DFT results

## Al3As2Sb (10-10) (P6_3mc), d_slab = 3.6 Å
r2SCAN+rVV10 results
remark: doubtful: it includes the strain energy of another functional's geometry
surface formation energy: 0.6 J/m2

## WMoO6 (Pm), sheet, 2 layers
HSE06 results
remark: doubtful
ionization potential: 8.7 eV

## AgGa6Sn (P4/mmm), Cu_Ag defect, sublattice concentration 1/4
PBEsol results
D(E) averaged from about 0.4 eV below to about 0.4 eV above E_F: 0.372 states/eV per atom

## La2Pd3CuAl4 (P-4m2), Ni_Cu defect, sublattice concentration 1/4
HSE06 results
D(E) averaged from about 0.4 eV below to about 0.4 eV above E_F: 0.568 states/eV per atom

## Mg2MnGaN4 (010) (Pmn2_1), d_slab = 11.4 Å
WC results
net magnetization: 0.2 μ_B/atom

## SnGe5 (P3m1), V_Ge^{×} defect (site 2 of 10), 48-atom supercell
r²SCAN results
average outward movement of the atoms coordinating the defect site: -0.137 Å
maximum atomic displacement in the host lattice: 0.344 Å

## Nb3VO10 (P1)
AM05 results
remark: doubtful: it includes the strain energy of another functional's geometry
enthalpy of mixing ΔH_mix from the C2/c end members Nb2O5 and V2O5: 10.99 meV/atom

## Si5CGe4 (Cm)
PBEsol results
average volume per atom: 19 Å³ per atom